Computed values

aluminium arsenide [P4_2/mnm] / DD-r²SCANH / computed smallest direct gap: 2.510 eV [observed: AlAs (zincblende, F-43m): smallest direct gap = 3.03 eV (300 K, excitonic gap, high impurity content, photoluminescence)]
NaAuF6 [R-3] / r²SCAN+D3(BJ)-ATM / formation energy: -1.61 eV/atom
RbMgInBr6 [P312] / HSE06 / volume: 36.3 Å³/atom
Sr3Sc4O9 [R-3m] / PBEsol / volume: 13.6 Å³/atom
HfNAt [Pmmn] / rVV10 / volume: 25.4 Å³/atom
TaMoW6 [Cmmm] / r²SCAN+SOC / volume: 16.1 Å³/atom
RbHgInF6 [P312] / HSE06+BSE / binding energy of the lowest direct exciton: 2.053 eV / energy of the lowest bright exciton: 2.960 eV / refractive index at 589 nm with excitons: 1.583
Al3B4N7 [R3m] / HSE06 / computed band gap: 4.39 eV
DyZr2N3 [P-3m1] / optB86b-vdW+U (remark: doubtful: the cell isn't fully relaxed) / density of states within about 0.2 eV of the Fermi level: 0.281 states/eV per atom / spin polarisation near the Fermi level: -1.43 % / largest spin moment on one atom: 4.970 μB
ZrTiTe4 [P2/m], +3.6% shear strain between [010] and [100] / LDA / lowest optical phonon at the zone centre (negative if imaginary): 82.61 cm⁻¹
TaZr2 [Cmmm] / BLYP (remark: doubtful: it includes the strain energy of another functional's geometry) / formation energy: 0.16 eV/atom
Sc2Pd2AgAu [Amm2] / HSE06 / computed band gap: 0.00 eV
Zn2STe [P-4m2] / r2SCAN / computed smallest direct gap: 1.432 eV
InAl4N5 [R-3m], at 8 GPa / r2SCAN (remark: without LO-TO splitting) / highest zone-center phonon: 845 cm-1
Cs2CaI4 [I4/mmm] / r2SCAN / lattice constant a: 6.130 Å / lattice constant c: 19.30 Å / density: 3.726 g/cm³ / mean distance to the nearest neighbour: 3.300 Å / shortest distance from Ca to its first shell of neighbours: 3.065 Å / longest distance from Ca to its first shell of neighbours: 3.125 Å
CuAl4Si [R-3m] / PBEsol / resistivity at 300 K: 12.8 μΩ cm